Computed values

When LuScFe6B4 in P6/mmm is calculated with DFT (r2SCAN), the E_f is -0.28 eV per atom. When ZrBrCl in P21/m is calculated with HSEsol, the E_f is -1.67 eV per atom. We ran r2SCAN+U on VPoCl6 in P-31m and found that its E_f is -1.08 eV per atom. When GdRu in Pm-3m is calculated with DFT (r2SCAN), the E_f is -0.21 eV per atom. We ran r2SCAN+rVV10 on LuCl2F in P6_3/mmc and found that its E_f is -3.19 eV per atom. We ran DFT (r2SCAN) on Mn5Co2PtAs2 in P4_2/mmc and found that its E_f is -0.39 eV per atom. We ran r2SCAN+U on Li4Fe3MoO8 in R-3m and found that its E_f is -1.96 eV per atom. We ran DFT (r2SCAN) on Ba2SeCl2 in P-3m1 and found that its E_f is -2.70 eV per atom.